Computed values

1. substitutional F at the O site in amorphous InGaZnO4 quenched at 270 K/ps, at an O site originally bonded to Ga at 1.82 Å, In at 2.14 Å, In at 2.32 Å: DD-PBE0 (remark: a learned potential made the glass; not checked against measurements; one site in one model) Fermi level, counted upwards from the conduction band minimum, at which the ion takes two electrons and parts into a neutral O vacancy and a distant ion (charge +1) 0.03 eV
2. fluorine substituting for oxygen in amorphous indium gallium oxide with In:Ga = 1:2, at an O site originally bonded to Ga at 1.90 Å, Ga at 1.90 Å, Ga at 1.97 Å, In at 2.54 Å: HSE06 (relaxed in HSE06) (remark: a learned potential made the glass; not checked against measurements; one site in one model) Fermi level, counted upwards from the conduction band minimum, at which the ion takes two electrons and parts into a neutral O vacancy and a distant ion (charge +1) 0.42 eV